Computed values

- CoCu4Mg2Pt in #139: r2SCAN meta-GGA (remark: not the ground state) volume 13.3 Å^3/atom